Computed values

When Ge3O4 (Pbam) ([100]–[010] shear strain: +1.12%) is calculated with hybrid DFT (HSE06), the calculated smallest direct gap is 2.329 eV. We ran DFT-PBEsol on SnCd2Cu4SiS2Se6 (Cm) (uniaxial [001] strain of +3%, laterally clamped) and found that its energy relative to the unstrained cell is 5.977 meV/atom and its uniaxial stress, positive in tension is 2.965 GPa.